Hf<sub>4</sub>TaSe<sub>5</sub>Te<sub>5</sub> (space group P3m1, trigonal), neutral Hf vacancy (VHf) (site 2 of 4), 45-atom cell / HSE06+D3(BJ) (remark: doubtful: the cell's symmetry or starting geometry may have kept it from a lower structure) / DOS near E<sub>F</sub> (about ±0.4 eV) 0.205 states/eV per atom
CoNi6Ge4 (space group P3m1) / DFT (PBEsol) / DOS near E<sub>F</sub> (about ±0.4 eV) 0.565 states/eV per atom
Pt5Cu3 (space group P1), neutral Pt-on-Cu antisite (site 1 of 3), 24-atom cell, Cu-rich / HSE06 hybrid DFT (remark: doubtful: it includes the strain energy of another functional's geometry) / E<sub>f</sub> 0.66 eV
gold(III) oxide chloride (space group R-3, rhombohedral), substitutional P impurity at the O site (PO), 1 in 12 / r2SCAN meta-GGA / energy of substitution 0.87 eV
Pd<sub>2</sub>Au<sub>2</sub>Al (space group I4/mmm, tetragonal) / HISS / DOS near E<sub>F</sub> (about ±0.2 eV) 0.250 states/eV per atom
ordered PbSnSe<sub>0.75</sub>Te<sub>1.25</sub> (space group Cm, monoclinic) / r2SCAN meta-GGA / cell parameter a 15.48 Å / length of lattice vector b 8.936 Å / length of lattice vector c 7.813 Å
Sn<sub>5</sub>BiSe<sub>6</sub> (space group C2/m, monoclinic), substitutional In impurity at the Sn site (InSn) (site 3 of 3), 1 in 20 / DFT (PBEsol) / energy of substitution -0.30 eV
calcium nitride bromide (space group R-3m, rhombohedral), neutral N vacancy (VN), 28-atom cell, from the pure elements / DFT (PBEsol) / E<sub>f</sub> 3.71 eV
Ag5F4Br (space group I4/m), (100) surface, 7.8 Å film / HSE06 hybrid DFT (remark: doubtful: the cells may differ in a second way, such as a distortion that only some of them made, so their differences needn't come from the stated change) / electron affinity (EA) 4.24 eV
Fe<sub>2</sub>ZrSi<sub>2</sub>(100) surface (space group I4/mmm, tetragonal), 7.6 Å film / optB88-vdW / workfunction 4.50 eV
ordered GeSe<sub>0.5</sub>Te<sub>0.5</sub> (space group P2<sub>1</sub>/m, monoclinic), nanosheet, 2 layers / rev-vdW-DF2 / mean NN distance 2.685 Å / vertical distance between the top and bottom atoms 20.50 Å / mean interlayer d-spacing 11.77 Å
CrMnFeNi5 (space group Immm) / DFT (PBEsol) (remark: doubtful) / CrFe<sub>2</sub>Ni<sub>5</sub>–CrMn<sub>2</sub>Ni<sub>5</sub> mixing energy (I4/mmm endmembers as reference) -6.449 meV per atom / ν<sub>H</sub> 0.273 / polycrystalline longitudinal sound velocity 6.366 km s⁻¹ / polycrystalline transverse sound velocity 3.557 km s⁻¹ / Debye temperature Θ<sub>D</sub> from the average sound velocity 532.9 K
TiTaAl<sub>4</sub> (space group Cmcm, orthorhombic), neutral N interstitial defect (N<sub>i</sub>), 36-atom cell / AM05 / DOS near E<sub>F</sub> (about ±0.4 eV) 0.466 states/eV per atom
LiTiIrSi (space group F-43m, cubic), neutral Si vacancy (VSi), 64-atom cell / vdW-DF2 / net spin magnetisation per cell 1.998 Bohr magnetons / largest local magnetic moment (spin contribution) 0.130 Bohr magnetons
Au<sub>15</sub>AgIn<sub>4</sub> (space group P4/mmm, tetragonal), substitutional Sn impurity at the In site (SnIn) (site 2 of 2), 1 in 8 / DFT (PBEsol) / DOS near E<sub>F</sub> (about ±0.4 eV) 0.325 states/eV per atom
Cd6SSe5 (space group P31m), (10-10) surface, 6.4 Å film / HSE06 hybrid DFT / surface energy σ 0.31 J/m^2
diplatinum silicide (space group I4/mmm, tetragonal) / mBEEF / DOS near E<sub>F</sub> (about ±0.4 eV) 0.243 states/eV per atom
PtGeTe (space group P2<sub>1</sub>3, cubic), neutral Te vacancy (VTe), 24-atom cell, from the pure elements / DFT (PBEsol) / E<sub>f</sub> 2.55 eV
NbAu2 (space group P6/mmm), Zn substituting for Nb, 1 in 9 / PBEsol+D3(BJ)+SOC (remark: doubtful) / energy of substitution 1.36 eV
SrCaAuAl (space group Amm2) / GAM / DOS near E<sub>F</sub> (about ±0.2 eV) 0.781 states/eV per atom / average Fermi velocity 4.616 10⁵ m/s
Ti<sub>6</sub>CuTe<sub>2</sub>(10-10) surface (space group P-62m, hexagonal), 12.2 Å film / DFT (PBEsol) / workfunction 3.76 eV
TaRh2Al (space group I4/mmm), (100) surface, 8.1 Å film / r2SCAN meta-GGA / surface energy σ 2.49 J/m^2
AgGa<sub>2</sub>AsSe<sub>2</sub>(100) surface (space group I-4m2, tetragonal), 10.0 Å film / HSE12 / electron affinity (EA) 4.38 eV
HfTa3Nb2N6 (space group P3m1), neutral Nb vacancy (site 1 of 2), 48-atom cell, from the pure elements / r2SCAN meta-GGA / E<sub>f</sub> 2.30 eV